MACE-MPA-0 (machine-learned potential) run on Cu4FeAl5 [P4/mmm] finished: shear modulus (Hill average) = 43.39 GPa, Young's modulus (Hill average) = 116.9 GPa, elastic constant C11 = 179.1 GPa, elastic constant C12 = 118.8 GPa, elastic constant C13 = 116.7 GPa, elastic constant C33 = 124.1 GPa
PBEsol run on Lu2Pd3ZnSi4 [P-4m2] finished: shear modulus (Hill average) = 47.58 GPa, Young's modulus (Hill average) = 128.0 GPa, elastic constant C11 = 188.4 GPa, elastic constant C12 = 92.39 GPa, elastic constant C13 = 124.2 GPa, elastic constant C33 = 191.9 GPa